Cu2SnCl6, two-dimensional crystal; DFT-LDA; valence band maximum below the vacuum level 6.41 eV
Ba2LuInO5 (space group Cm); r²SCAN; CBM effective mass 0.42 mₑ
orthorhombic LaPtNi2Pd2 (space group Cmmm); SG4; Debye temperature derived from elastic moduli 327.9 K
(0 1 0) orthorhombic Al2GaP2As surface (space group Imm2), film 3.9 angstroms in thickness; rev-vdW-DF2 (remark: doubtful: it includes the strain energy of another functional's geometry); specific surface energy 0.80 J m⁻²
Mn6Co5Ga (space group Cmmm); r²SCAN; heat of formation -0.22 eV atom⁻¹
tetragonal Ti3Nb2C2N3 (space group I4/mmm), B_N (next to 2 Nb and 4 Ti), 1/15 substitution; HISS; electronic DOS in a window of about ±0.4 eV centered on the Fermi energy 0.289 states/eV per atom
Sc2SeS (space group P63/mmc), (11-20) surface, 3.7 Å film; DFT-LDA (remark: doubtful: it includes the strain energy of another functional's geometry); specific surface energy 1.05 J m⁻²
(1 0 0) tetragonal La2Ni4P3 surface (space group I-4m2), film 5.9 angstroms in thickness; r2SCAN+rVV10; electronic DOS in a window of about ±0.2 eV centered on the Fermi energy 0.671 states/eV per atom
monoclinic La4PdPSeS (space group P2/m); MS1; atomic volume 27.5 Å³/atom
(1 0 0) tetragonal NiHfAs2 surface (space group P4/nmm), film 7.6 angstroms in thickness; HSE; calculated Eg 0.00 eV
AlBNP (space group P3m1); DD-RSH-CAM; calculated Eg 2.25 eV
rhombohedral TiSnPtS6 (space group R3), two-dimensional crystal, thickness of 4 layers; DFT-LDA (remark: doubtful: the cells may differ in a second way, such as a distortion that only some of them made, so their differences needn't come from the stated change); calculated Eg 0.53 eV
trigonal InAlBP3 (space group P3m1); DFT-LDA (remark: doubtful: it includes the strain energy of another functional's geometry); heat of formation -0.10 eV atom⁻¹
BaRu2O8 (space group C2/m); GGA-PBEsol; atomic volume 16.2 Å³/atom
monoclinic Ti2Ru3BiAs (space group Cm); HSE; a-axis length 7.545 angstrom; b lattice parameter 4.355 angstrom; lattice constant c 7.333 angstrom; ρ_calc 10.02 g/cc; mean nearest-neighbor separation 2.512 angstrom; average distance between As and its 11 nearest neighbours 2.803 angstrom
tetragonal Ti4CoAg (space group P4/mmm); r2SCAN+rVV10 (remark: doubtful: it includes the strain energy of another functional's geometry); heat of formation -0.17 eV atom⁻¹